compound  symmetry  system  functional  remark  result
SnGeSi  P3m1  +1% (0001) biaxial strain  HSE06  -  strain energy Es 2.419 meV per atom; average in-plane stress (tensile positive) 1.468 GPa
Li3Cl2At  Imm2  +1.2% (001) biaxial strain  r2SCAN  without LO-TO splitting  ω_max(Γ) 371 1/cm
wolframite-type indium niobate  -  -  LDA  doubtful: it includes the strain energy of another functional's geometry  formation energy per atom -2.58 eV/atom
NaCsS2  Imm2  -  r2SCAN  -  electron effective mass 0.67 m_0